α-Al₄SiC₄, (0001) biaxial strain, ε = -1.5%; r2SCAN; strain-induced change in total energy 7.974 meV atom⁻¹; mean in-plane stress σ∥ (positive = tensile) -7.842 GPa
B-type Sc₂O₃, -1.5% uniaxial strain parallel to [001]; PBEsol; strain-induced change in total energy 2.384 meV atom⁻¹; uniaxial tensile stress (negative in compression) -4.663 GPa
triclinic Ga₂ZnSTe₂Se [#1], (100) biaxial strain, ε = -1.6%; rev-vdW-DF2; strain-induced change in total energy 3.500 meV atom⁻¹; mean in-plane stress σ∥ (positive = tensile) -1.202 GPa
Li7TaO6 [R3], -2.4% uniaxial strain along [0001]; PBEsol; strain-induced change in total energy 2.439 meV atom⁻¹; uniaxial tensile stress (negative in compression) -3.529 GPa